DFT results

| crystal | system | method | remark | result |
|---|---|---|---|---|
| pair of neutral Be and Os atoms in vacuum | lowest electronic state found, relative to the separate atoms | scalar-relativistic CCSD(T) | not checked against measurements; lacks spin-orbit coupling, which matters here | interaction energy (0.7 Å apart) 158.5 eV; interaction energy (0.8 Å apart) 94.54 eV; interaction energy (0.9 Å apart) 57.20 eV; interaction energy (1 Å apart) 35.45 eV; interaction energy (1.1 Å apart) 22.09 eV; interaction energy (1.2 Å apart) 13.75 eV |
| bare (110) face of GaAs | C atom (in C3H9Si; bonded to 3 H and Si; one of 3 alike) of the adsorbed product of the step SiMe3(NMe2) → SiMe3* + NMe2*, coverage 0.74 per nm² | PBEsol ΔSCF on r2SCAN+rVV10 geometries | not checked against measurements; the product may have lower forms | core-level C 1s binding-energy shift (relative to C bonded to 3 H and Si in gaseous SiMe3(NMe2)) -0.80 eV |
| amorphous In-Ga-Zn-O (In:Ga:Zn = 1:3:6) | Ga atom (bonded to 4 O; 3.62 Å from the defect) at an O vacancy holding one H (charge +1; as H on metal; the missing O was bonded to 2 Ga and 2 Zn; nearest metals Ga at 1.8 Å, Ga at 2.3 Å, Zn at 2.3 Å, Zn at 2.5 Å and Zn at 3.2 Å) | r2SCAN | not checked against measurements; a learned potential made the glass; without the cell's charged background, about 0.2 eV higher per unit of positive charge; with the core hole its sign may differ | initial-state Ga 1s binding-energy shift (relative to its element's mean in the defect-free film) 0.00 eV; initial-state Ga 1s binding-energy shift (relative to the same atom without the defect) -0.15 eV |
| bare W(110) | C atom (in C2H6N; bonded to 3 H and N; one of 2 alike) of the adsorbed product of the step Ti(NMe2)4 → Ti(NMe2)3* + NMe2*, coverage 0.88 per nm² | PBEsol ΔSCF on r2SCAN+rVV10 geometries | not checked against measurements; the product may have lower forms | core-level C 1s binding-energy shift (relative to C bonded to 3 H and N in gaseous Ti(NMe2)4, after adding the adsorbate-free surface's work function) -0.65 eV |